monoclinic ZrO2 (P2_1/c, no. 14), oxygen vacancy adjacent to a niobium-on-zirconium substitution, charge -2, spin 1/2, on the O site with 4 Zr at a mean 2.21 Å, about C1 symmetry, nucleus: Nb with 6 O at 2.07 to 2.36 Å, part of the defect and with the most spin; DD-PBE0 on HSE06 geometries (remark: not checked against measurements); quadrupole coupling eQVzz/h of ⁹³Nb -19.2 MHz